Computed values

Hf2SnS6 in P-3m1, at 0.5 GPa
functional: HSE06+D3
change in volume: -2.159 %

TiSiC2 in R3m, at 4.5 gigapascals
functional: r2SCAN meta-GGA
change in volume: -2.236 %